1. OH-terminated α-cristobalite SiO2(101) with 4.9 single Si-OH groups per nm², band of the rock of CH3 bonded to Si (the highest in wavenumber of 3 such; 3 modes per cell) at the reacting site before the step O-SiMe3* + SiH2(NEt2)2 → O-SiH2(NEt2)* + SiMe3(NEt2) (earlier: SiMe3(NMe2) binds at O-H and loses NMe2 as HNMe2), slab model with a cell area of 1.6 nm²: DFT (PBEsol) (remark: such values missed their lab check in r2SCAN+rVV10) harmonic vibrational frequency (intensity-weighted average) 831 1/cm